DFT results

Task: estimate the r2SCAN result for Tb4HfAl15 (space group R-3m, rhombohedral).
Answer: rigidity modulus 67 GPa and Young's modulus 161 GPa

Q: What does r2SCAN+rVV10 give for Te3Se3 (space group R3)?
A: The rigidity modulus is 13 GPa and the Young's modulus is 31 GPa.

Task: estimate the r2SCAN result for TlCuHfSe3 (space group Cmcm, orthorhombic).
Answer: rigidity modulus 24 GPa and Young's modulus 60 GPa

Task: estimate the r2SCAN result for ThMo6S8 (space group R-3).
Answer: rigidity modulus 59 GPa and Young's modulus 150 GPa